Simulation summary

r²SCAN predicts that Ca3IrO6 [R-3] has a volume of 13.8 Å³ per atom. r²SCAN+rVV10 predicts that the (120) AgMg2AlS4 surface [Pmn2_1] has a surface energy of 0.67 J/m².